When V6Cr5Al [Immm] is calculated with r2SCAN, the B_0 is 126 GPa.
We ran r2SCAN on the (10-14) surface of La2SnTe [R-3m] and found that its work function is 3.62 eV.
We ran Boltzmann equation in the hybrid HSE06 on RhAs2 [P2_1/c] (temperature: 300) and found that its mean phonon thermal conductivity at 300 K from Boltzmann transport with the HSE06 hybrid functional is 33.35 W/(m K), its min. principal κ_L (300 K, BTE, HSE06) is 28.90 W/(m K), its ratio of maximum to minimum directional lattice thermal conductivity at 300 K from the Boltzmann transport equation with HSE06 is 1.24, its mean relative phonon linewidth at 300 K (BTE, HSE06) is 0.20 % and its wave-like tunneling fraction of κ_L at 300 K from the Boltzmann transport equation with HSE06 is 0.00 %.
We ran r²SCAN+rVV10 on GaGe2As [I-42d] and found that its theoretical E_g is 0.25 eV.